DFT results

DFT-r2SCAN gives gadolinium oxytelluride (I4/mmm) (remark: without LO-TO splitting) a top zone-centre optical mode of 490 cm⁻¹.

r²SCAN+rVV10 predicts that pentafluorophosphorane (I4/m) (remark: has imaginary modes; without LO-TO splitting) has a top zone-centre optical mode of 959 cm⁻¹.